DFT results

## Cu2GaTe2S [Cc, #9]
r2SCAN results
DOS-weighted average of E − EF over occupied Te 5s states: -11.44 eV
per-atom electron population of the occupied Te(5p) states: 4.4
DOS-weighted average of E − EF over occupied Te 5p states: -2.96 eV
per-atom electron population of the occupied S(3p) states: 4.8
DOS-weighted average of E − EF over occupied S 3p states: -3.92 eV

## FeNb2VSe10 [Pm]
r²SCAN+rVV10 results
DOS-weighted average of E − EF over occupied Se 4p states: -3.48 eV

## Y4AsP2S [P2/m, #10]
r2SCAN results
DOS-weighted average of E − EF over occupied P 3p states: -3.15 eV
per-atom electron population of the occupied S(3p) states: 4.7
DOS-weighted average of E − EF over occupied S 3p states: -4.89 eV

## RbNiNpSe3 [P21/m]
r²SCAN+rVV10 results
DOS-weighted average of E − EF over occupied Np 5f states: -0.75 eV
per-atom electron population of the occupied Se(4p) states: 4.7
DOS-weighted average of E − EF over occupied Se 4p states: -2.86 eV

## Hf2AsS2 [R-3m]
r²SCAN+rVV10 results
DOS-weighted average of E − EF over occupied S 3p states: -4.06 eV

## Na3Mn2PuS6 [C2/m, #12]
r2SCAN results
DOS-weighted average of E − EF over occupied S 3p states: -2.83 eV

## Sr2GaBiSb [Pmmn, #59]
r²SCAN+rVV10 results
DOS-weighted average of E − EF over occupied Bi 6p states: -2.40 eV
per-atom electron population of the occupied Sb(5s) states: 1.7
DOS-weighted average of E − EF over occupied Sb 5s states: -9.31 eV
per-atom electron population of the occupied Sb(5p) states: 4.5
DOS-weighted average of E − EF over occupied Sb 5p states: -2.22 eV

## In3Te [Imm2, #44]
r²SCAN+rVV10 results
DOS-weighted average of E − EF over occupied Te 5p states: -3.01 eV

## ScHf3Sn2C2 [P3m1]
r2SCAN results
DOS-weighted average of E − EF over occupied Sn 5p states: -3.12 eV
per-atom electron population of the occupied C(2p) states: 3.4
DOS-weighted average of E − EF over occupied C 2p states: -3.45 eV

## BaEuZnS3 [Cmcm]
r²SCAN+rVV10 results
DOS-weighted average of E − EF over occupied Zn 3d states: -8.62 eV
per-atom electron population of the occupied S(3p) states: 5.0
DOS-weighted average of E − EF over occupied S 3p states: -4.09 eV

## FrYbCoSe3 [Cmcm, #63]
r²SCAN+rVV10 results
DOS-weighted average of E − EF over occupied Se 4p states: -2.25 eV

## Y8Ge3AsTe4 [R-3m, #166]
r²SCAN+rVV10 results
DOS-weighted average of E − EF over occupied Te 5p states: -3.81 eV

## La6Ge2BiSe3 [C2/m]
r²SCAN+rVV10 results
DOS-weighted average of E − EF over occupied Ge 4p states: -1.20 eV
per-atom electron population of the occupied Bi(6s) states: 1.5
DOS-weighted average of E − EF over occupied Bi 6s states: -10.62 eV
per-atom electron population of the occupied Bi(6p) states: 3.6
DOS-weighted average of E − EF over occupied Bi 6p states: -2.05 eV
per-atom electron population of the occupied Se(4p) states: 4.6

## YSc2GeC [P4/mmm]
r2SCAN results
DOS-weighted average of E − EF over occupied Ge 4p states: -2.62 eV
per-atom electron population of the occupied C(2p) states: 3.5
DOS-weighted average of E − EF over occupied C 2p states: -2.93 eV

## Sn5AsTe4 [I4/mmm, #139]
r²SCAN+rVV10 results
DOS-weighted average of E − EF over occupied As 4p states: -2.52 eV
per-atom electron population of the occupied Te(5s) states: 1.8
DOS-weighted average of E − EF over occupied Te 5s states: -11.45 eV
per-atom electron population of the occupied Te(5p) states: 4.3
DOS-weighted average of E − EF over occupied Te 5p states: -3.03 eV

## Cu3InS4 [I-42m, #121]
r2SCAN results
DOS-weighted average of E − EF over occupied S 3p states: -3.56 eV

## La6SnAs2Te3 [C2/m, #12]
r²SCAN+rVV10 results
DOS-weighted average of E − EF over occupied Te 5s states: -11.89 eV
per-atom electron population of the occupied Te(5p) states: 4.4
DOS-weighted average of E − EF over occupied Te 5p states: -3.63 eV

## MgIn2Bi [P4/mmm]
r²SCAN+rVV10 results
DOS-weighted average of E − EF over occupied Bi 6p states: -2.80 eV

## CrZrTe4 [P2/m, #10]
r²SCAN+rVV10 results
DOS-weighted average of E − EF over occupied Te 5p states: -2.41 eV

## La6AsS5 [C2/m, #12]
r²SCAN+rVV10 results
DOS-weighted average of E − EF over occupied As 4p states: -2.72 eV
per-atom electron population of the occupied S(3p) states: 4.5
DOS-weighted average of E − EF over occupied S 3p states: -4.60 eV

## Sn6PTe3S2 [C2/m]
r²SCAN+rVV10 results
DOS-weighted average of E − EF over occupied Te 5s states: -11.45 eV
per-atom electron population of the occupied Te(5p) states: 4.3
DOS-weighted average of E − EF over occupied Te 5p states: -2.99 eV
per-atom electron population of the occupied S(3p) states: 4.6
DOS-weighted average of E − EF over occupied S 3p states: -3.53 eV

## EuRuOsP2 [I-4m2]
r2SCAN results
DOS-weighted average of E − EF over occupied Os 5d states: -3.35 eV
per-atom electron population of the occupied P(3p) states: 3.4
DOS-weighted average of E − EF over occupied P 3p states: -5.08 eV

## In4SbAs3 [P-43m, #215]
r²SCAN+rVV10 results
DOS-weighted average of E − EF over occupied Sb 5p states: -2.34 eV
per-atom electron population of the occupied As(4s) states: 1.5
DOS-weighted average of E − EF over occupied As 4s states: -10.74 eV
per-atom electron population of the occupied As(4p) states: 3.7
DOS-weighted average of E − EF over occupied As 4p states: -2.67 eV

## InTa5S8 [C2/m, #12]
r2SCAN results
DOS-weighted average of E − EF over occupied S 3p states: -4.83 eV

## La2GeSe [P4/mmm]
r²SCAN+rVV10 results
DOS-weighted average of E − EF over occupied Ge 4p states: -1.17 eV
per-atom electron population of the occupied Se(4p) states: 4.5
DOS-weighted average of E − EF over occupied Se 4p states: -3.80 eV

## In2SnSb3 [Cc, #9]
r²SCAN+rVV10 results
DOS-weighted average of E − EF over occupied Sn 5p states: -3.89 eV
per-atom electron population of the occupied Sb(5s) states: 1.5
DOS-weighted average of E − EF over occupied Sb 5s states: -10.02 eV
per-atom electron population of the occupied Sb(5p) states: 3.4
DOS-weighted average of E − EF over occupied Sb 5p states: -3.33 eV

## YTe2Se [Cmcm, #63]
r²SCAN+rVV10 results
DOS-weighted average of E − EF over occupied Se 4p states: -2.90 eV

## In3Te2Se2 [C2/m, #12]
r²SCAN+rVV10 results
DOS-weighted average of E − EF over occupied Te 5p states: -2.71 eV
per-atom electron population of the occupied Se(4p) states: 4.5
DOS-weighted average of E − EF over occupied Se 4p states: -3.32 eV

## Zr4Ti2C3Sb3 [C2/c, #15]
r2SCAN results
DOS-weighted average of E − EF over occupied Sb 5s states: -9.97 eV
per-atom electron population of the occupied Sb(5p) states: 3.5
DOS-weighted average of E − EF over occupied Sb 5p states: -3.54 eV

## Ba4AlBi4 [P42/nmc]
r²SCAN+rVV10 results
DOS-weighted average of E − EF over occupied Bi 6p states: -1.09 eV

## Zn3GaCr8S16 [R3m]
r2SCAN results
DOS-weighted average of E − EF over occupied Cr 3d states: -3.61 eV
per-atom electron population of the occupied S(3p) states: 4.8
DOS-weighted average of E − EF over occupied S 3p states: -4.62 eV

## ZrTeS [R3m, #160]
r²SCAN+rVV10 results
DOS-weighted average of E − EF over occupied S 3p states: -4.01 eV